DFT results

Crystal, Space group, System, Functional, Remark, Result, experiment
ordered Sn₀.₁Ge₀.₁Si₀.₈, "I4̄, No. 82", -, r2SCAN+rVV10, -, formation energy 0.04 eV/atom, -
Cu₃Pt₃Ru₄Ir₂O₂₄, "Immm, No. 71", -, r²SCAN, the magnetic order is undecided, net magnetic moment 0.04 μB/atom, -
ordered Hf₀.₇₅Zr₀.₂₅C, "Cmmm, No. 65", -, r²SCAN, -, volume 12.6 Å³/atom, -
CuRu2O6, Immm, -, r2SCAN+U, -, net magnetic moment 0.00 μB/atom, -
BeZnP₄, "P4₃, No. 78", (1 1 1)-oriented surface, r²SCAN, may be polar, surface energy 0.96 J/m2, -
lanthanum indate (LaInO₃), "R3̄, No. 148", -, HSE, -, calculated band gap 3.51 eV, -
Fe₂Co₂GaTe, "P6̄, No. 174", "double counting: fixed, kelvin: 600", "r2SCAN+DMFT at 600 K with a fixed double counting, paramagnetic", -, paramagnet's gap by DMFT 0.0 eV; paramagnet's largest lasting local moment along one axis by DMFT 2.07 μB; largest instantaneous local moment along one axis by DMFT 2.48 μB, -
Ge₄Se₇F₂, "C2, No. 5", -, HSE06+D3, -, calculated least direct gap 2.88 eV; calculated band gap with spin-orbit coupling 2.72 eV; density 4.57 g/cm³; energy above competing phases 32 meV/atom, -
magnesium chromate (MgCrO₄), "P1̄, No. 2", -, r²SCAN, -, formation energy -2.26 eV/atom, MgCrO4 (phase not stated): formation enthalpy = -1342.8 kJ/mol (298 K)
vanadium(III) sulfide (V₂S₃), "P2₁/m, No. 11", -, r²SCAN, -, net magnetic moment 0.00 μB/atom, -
KWO₃, "Pm3̄m, No. 221", -, r2SCAN+U, -, largest atomic moment 0.38 μB; magnetisation 0.00 T; size of the spin polarisation at Fermi level 0.00 %; lead of parallel spins over the best other order -12 meV per magnetic atom, -
Ti₇MoN₈, "Immm, No. 71", -, r²SCAN, -, net magnetic moment 0.00 μB/atom, -